DFT results

crystal & symmetry & case & theory & result \\
\hline
TiAg2 & Cmmm & on the lattice of TiRu2 & PBEsol & DOS within ~0.2 eV of E$_F$ 0.861 states/eV per atom; spin polarisation of the electronic states near the Fermi level 18.54 %; largest on-site spin moment 0.932 Bohr magnetons; Drude ħω_p (rms average over x, y and z) 4.456 eV; orientationally averaged ρλ figure of merit 9.848 10⁻¹⁶ Ω m² \\
C$_3$Ti$_2$W & Amm2, no. 38 & - & r2SCAN+rVV10 & DOS within ~0.2 eV of E$_F$ 0.608 states/eV per atom \\
NiRhSr & Imma, no. 74 & - & r²SCAN & DOS within ~0.2 eV of E$_F$ 0.753 states/eV per atom; Drude ħω_p (rms average over x, y and z) 3.803 eV; orientationally averaged ρλ figure of merit 13.80 10⁻¹⁶ Ω m² \\
Ba$_2$GaSn & Amm2, no. 38 & - & r2SCAN+D3(BJ) & DOS within ~0.2 eV of E$_F$ 0.718 states/eV per atom; ⟨v$_F$⟩ 2.196 10⁵ m/s \\
rock-salt hafnium nitride & - & -2.4% [111] uniaxial strain & OFR2 & DOS within ~0.2 eV of E$_F$ 0.290 states/eV per atom; ⟨v$_F$⟩ 11.05 10⁵ m/s; energy relative to the unstrained structure 7.464 meV atom⁻¹; stress along the uniaxial loading direction (positive for tension) -8.473 GPa \\
Ge$_3$LaRh & I4mm, no. 107 & cell parameters taken from LaCoGe$_3$ & HSE06 & DOS within ~0.2 eV of E$_F$ 0.254 states/eV per atom \\
BCo$_2$SiZr & I4mm, no. 107 & - & r²SCAN & DOS within ~0.2 eV of E$_F$ 0.462 states/eV per atom; Drude ħω_p (rms average over x, y and z) 4.411 eV; in-plane Drude plasma frequency 3.685 eV; Drude ħω_p (c-axis component) 5.587 eV; orientationally averaged ρλ figure of merit 12.20 10⁻¹⁶ Ω m²; ρλ figure of merit for basal-plane transport 14.91 10⁻¹⁶ Ω m² \\
Cu$_2$GaTi & P4/mmm, no. 123 & - & TM & DOS within ~0.2 eV of E$_F$ 0.968 states/eV per atom; ⟨v$_F$⟩ 3.227 10⁵ m/s; E − E(Fm$\bar{3}$m) 103.5 meV atom⁻¹ \\
W2Cu & Fmmm & - & LDA (VWN) & DOS within ~0.2 eV of E$_F$ 0.617 states/eV per atom; ⟨v$_F$⟩ 5.543 10⁵ m/s \\
CuPt$_4$ & I4/m, no. 87 & biaxially strained by -0.8% in the (001) plane & r2SCAN+SOC & DOS within ~0.2 eV of E$_F$ 1.081 states/eV per atom; energy relative to the unstrained structure 1.249 meV atom⁻¹; avg. in-plane stress (+ = tension) -1.709 GPa \\
ζ′-Au$_5$Sn & - & under 5 GPa pressure & PBEsol & DOS within ~0.2 eV of E$_F$ 0.262 states/eV per atom \\
MgPtScZn & F$\bar{4}$3m, no. 216 & - & LDA & DOS within ~0.2 eV of E$_F$ 0.519 states/eV per atom; ⟨v$_F$⟩ 6.115 10⁵ m/s; G$_H$ 44.19 GPa; Young's modulus E in the Hill approximation 117.7 GPa; elastic constant C$_{11}$ 144.6 GPa; elastic constant C$_{12}$ 102.5 GPa \\
FeGa$_5$Hf & P4/mmm, no. 123 & -2.4% [100] uniaxial strain & MS-B86bl & DOS within ~0.2 eV of E$_F$ 0.352 states/eV per atom; energy relative to the unstrained structure 4.873 meV atom⁻¹; stress along the uniaxial loading direction (positive for tension) -4.256 GPa \\
MoN$_4$Ti$_2$Zr & P$\bar{6}$m2, no. 187 & - & r2SCAN+SOC & DOS within ~0.2 eV of E$_F$ 0.729 states/eV per atom \\
B2 MnNi & Pm$\bar{3}$m, no. 221 & uniaxial strain ∥ [001]: +4.5%, transverse dimensions constant & rMS-RPBEl & DOS within ~0.2 eV of E$_F$ 0.480 states/eV per atom; ⟨v$_F$⟩ 4.580 10⁵ m/s; spin polarisation of the electronic states near the Fermi level -26.53 %; largest on-site spin moment 3.825 Bohr magnetons; energy relative to the unstrained structure 8.356 meV atom⁻¹; stress along the uniaxial loading direction (positive for tension) 7.154 GPa \\
HfIr$_2$Sc & Fm$\bar{3}$m, no. 225 & - & rev-vdW-DF2 & DOS within ~0.2 eV of E$_F$ 0.788 states/eV per atom; ⟨v$_F$⟩ 4.955 10⁵ m/s \\
CdMg$_2$Ru & Imm2, no. 44 & - & r²SCAN & DOS within ~0.2 eV of E$_F$ 0.503 states/eV per atom; ⟨v$_F$⟩ 4.474 10⁵ m/s; Drude ħω_p (rms average over x, y and z) 4.322 eV; orientationally averaged ρλ figure of merit 13.63 10⁻¹⁶ Ω m² \\
Zr2TiNiSi4 & Pm & - & r²SCAN & DOS within ~0.2 eV of E$_F$ 0.424 states/eV per atom \\
Ga$_2$MgTi & P4/mmm, no. 123 & +1.6% [001] uniaxial strain & mTASK & DOS within ~0.2 eV of E$_F$ 0.323 states/eV per atom; ⟨v$_F$⟩ 5.903 10⁵ m/s \\
PtRh$_2$W$_3$ & P3m1, no. 156 & - & PBEsol & DOS within ~0.2 eV of E$_F$ 0.915 states/eV per atom; Drude ħω_p (rms average over x, y and z) 5.584 eV; in-plane Drude plasma frequency 6.422 eV; Drude ħω_p (c-axis component) 3.326 eV; orientationally averaged ρλ figure of merit 7.544 10⁻¹⁶ Ω m²; ρλ figure of merit for basal-plane transport 5.902 10⁻¹⁶ Ω m² \\
Hf$_2$In$_2$N & R$\bar{3}$m, no. 166 & - & TM & DOS within ~0.2 eV of E$_F$ 0.373 states/eV per atom \\
AgZn$_2$Zr & Amm2, no. 38 & cell parameters taken from MgZrZn$_2$ & BEEF-vdW & DOS within ~0.2 eV of E$_F$ 0.669 states/eV per atom; ⟨v$_F$⟩ 3.505 10⁵ m/s \\
TaB$_4$ (tantalum tetraboride) & P6$_3$/mmc, no. 194 & - & HSE06 & DOS within ~0.2 eV of E$_F$ 0.193 states/eV per atom \\
NbZrTa2Ge2 & I4mm & - & HSE06 & DOS within ~0.2 eV of E$_F$ 0.278 states/eV per atom \\
BNbS & R$\bar{3}$m, no. 166 & - & rVV10 & DOS within ~0.2 eV of E$_F$ 0.212 states/eV per atom; G$_H$ 50.12 GPa; Young's modulus E in the Hill approximation 125.3 GPa; elastic constant C$_{11}$ 296.6 GPa; elastic constant C$_{12}$ 65.90 GPa; elastic constant C$_{13}$ 21.71 GPa \\
La2Bi & I4/mmm & - & r2SCAN+rVV10 & DOS within ~0.2 eV of E$_F$ 1.238 states/eV per atom \\
Ti$_5$Zn & P$\bar{6}$m2, no. 187 & cell parameters taken from MgTi$_5$ & rVV10 & DOS within ~0.2 eV of E$_F$ 1.082 states/eV per atom \\
Ta2NbV2N5 & P3m1 & - & HSE06 & DOS within ~0.2 eV of E$_F$ 0.031 states/eV per atom \\
CuRuTa & I4mm, no. 107 & - & HSE06 & DOS within ~0.2 eV of E$_F$ 0.340 states/eV per atom; ⟨v$_F$⟩ 1.752 10⁵ m/s \\
N$_2$SeTi$_2$ & P$\bar{3}$m1, no. 164 & - & PBEsol & DOS within ~0.2 eV of E$_F$ 0.170 states/eV per atom \\
Si2CGe & Fmm2 & - & PBEsol & DOS within ~0.2 eV of E$_F$ 0.076 states/eV per atom \\
GaTa$_2$ & I4/mmm, no. 139 & - & HSE06 & DOS within ~0.2 eV of E$_F$ 0.675 states/eV per atom; ⟨v$_F$⟩ 3.680 10⁵ m/s \\